DFT results

compound, symmetry, system, method, ionisation energy by DD-RSH-CAM [eV], electron affinity by DD-RSH-CAM [eV]
K2GeAs2, Ibam, (010) surface, "DD-RSH-CAM, as a correction to r²SCAN+rVV10", 3.44, 1.47
SnBrF, No. 129, "(100) surface, atoms: as cut", "DD-RSH-CAM, as a correction to r²SCAN+rVV10", 6.65, 3.41